CH3CHCH2 on Ir(100)
functional: rev-vdW-DF2
closest C(ads)–Ir(surf) contact: 2.14 Å
longest C-H bond length in the adsorbate: 1.11 Å
d_max(C-C) within the adsorbate: 1.52 Å